First-principles data

Hf in place of one Ni atom 0.1 Å below the Ni/Si-terminated NiSi(010) surface (axes b < a < c, Hf relaxes off the site) was studied in RPBE on rescaled rev-vdW-DF2 geometries (remark: the same calculation in rev-vdW-DF2 missed its lab check on pure metals; metastable, as a structure with a displaced host atom lies lower), where its Hf-on-Ni substitutional formation energy E<sub>form</sub> with chemical potentials from the elemental solids (Ni ferromagnetic) equals 0.24 eV and its segregation energy ΔE<sub>seg</sub> referenced to a like site 5.0 Å beneath the surface (negative values favour this site) equals -1.83 eV.

Ni in place of one Ti atom 3.1 Å below the Si/Ti-terminated TiSi(210) surface (axes b < c < a) was studied in r²SCAN+rVV10 on rescaled rev-vdW-DF2 geometries (remark: the same calculation in rev-vdW-DF2 missed its lab check on pure metals), where its E<sub>f</sub>(Ni_Ti) referenced to solid Ti and FM bulk Ni equals 2.38 eV and its segregation energy ΔE<sub>seg</sub> referenced to a like site 5.1 Å beneath the surface (negative values favour this site) equals -0.04 eV.

ε-TaN(10-11), N-terminated, with one N at 0.8 Å depth replaced by Zr (Zr does not stay on-site when relaxed) was studied in rev-vdW-DF2 (remark: this method missed its lab check on pure metals), where its substitutional energy of Zr in place of N (Zr from bulk Zr, N to NH<sub>3</sub> gas − 3/2 H<sub>2</sub>) equals 1.97 eV.

Sn in place of one Si atom 2.7 Å below the Si-terminated hexagonal MoSi2(10-11) surface was studied in rev-vdW-DF2 (remark: this method missed its lab check on pure metals), where its substitution energy E<sub>sub</sub> (Sn from solid α-Sn, Si to solid Si) equals 1.81 eV and its segregation energy ΔE<sub>seg</sub> referenced to a like site 4.5 Å beneath the surface (negative values favour this site) equals -0.17 eV.

Within r²SCAN+rVV10 on rescaled rev-vdW-DF2 geometries, Sc substituting for one Si atom at a depth of 1.9 Å in Si-terminated TaSi<sub>2</sub>(10-12) (remark: the same calculation in rev-vdW-DF2 missed its lab check on pure metals) is found to have a substitutional formation energy E<sub>form</sub> (Sc supplied by solid scandium, Si removed to solid silicon) of 1.76 eV and a segregation energy ΔE<sub>seg</sub> referenced to a like site 4.2 Å beneath the surface (negative values favour this site) of 0.36 eV.

the Sc_Co defect 3.0 Å beneath the Co/Si-terminated (100) surface of CoSi was studied in RPBE on rescaled rev-vdW-DF2 geometries (remark: the same calculation in rev-vdW-DF2 missed its lab check on pure metals; the clean slab may be magnetic), where its Sc-on-Co substitutional formation energy E<sub>form</sub> with chemical potentials from the elemental solids (Co ferromagnetic) equals 1.32 eV.

antimony in place of an tantalum atom in amorphous Ru<sub>37</sub>Ta<sub>37</sub>N<sub>26</sub> (site-averaged) was studied in r²SCAN (remark: not checked against measurements; a learned potential made the glass; only 2 sites gave a value), where its substitution energy with bulk Sb and bulk Ta as reference states equals 2.56 eV.

Within RPBE on r²SCAN geometries, tin in place of an tungsten atom in amorphous W<sub>36</sub>Si<sub>14</sub>N<sub>50</sub> (site-averaged) (remark: not checked against measurements; a learned potential made the glass; the glass settled further at some sites) is found to have a substitution energy with bulk Sn and bulk W as reference states of 1.57 eV.

Rh in place of one Ti atom 0.2 Å below the Si/Ti-terminated Ti5Si3(0001) surface was studied in BEEF-vdW on rescaled rev-vdW-DF2 geometries (remark: the same calculation in rev-vdW-DF2 missed its lab check on pure metals), where its substitutional formation energy E<sub>form</sub> (Rh supplied by solid rhodium, Ti removed to solid titanium) equals -0.63 eV and its segregation energy ΔE<sub>seg</sub> referenced to a like site 5.1 Å beneath the surface (negative values favour this site) equals -0.98 eV.

substitutional Sc at a lattice site 0.7 Å below the stepped Rh(211) surface was studied in RPBE on rescaled rev-vdW-DF2 geometries (remark: the same calculation in rev-vdW-DF2 missed its lab check on pure metals), where its substitutional formation energy E<sub>form</sub> (Sc supplied by solid scandium, Rh removed to solid rhodium) equals -2.58 eV and its segregation energy ΔE<sub>seg</sub> referenced to a like site 4.5 Å beneath the surface (negative values favour this site) equals -0.80 eV.

one Nb atom filling a single Si vacancy in the uppermost plane of the Co/Si-terminated CoSi<sub>2</sub> (110) facet was studied in r²SCAN+rVV10 on rescaled rev-vdW-DF2 geometries (remark: the same calculation in rev-vdW-DF2 missed its lab check on pure metals), where its substitutional formation energy E<sub>form</sub> (Nb supplied by solid niobium, Si removed to solid silicon) equals 0.84 eV and its segregation energy ΔE<sub>seg</sub> referenced to a like site 3.8 Å beneath the surface (negative values favour this site) equals 0.26 eV.

Within r²SCAN+rVV10 on rescaled rev-vdW-DF2 geometries, a single iridium atom substituted into the tungsten lattice 4.6 Å beneath the (100) face (remark: the same calculation in rev-vdW-DF2 missed its lab check on pure metals) is found to have a substitutional formation energy E<sub>form</sub> (Ir supplied by solid iridium, W removed to solid tungsten) of 0.54 eV.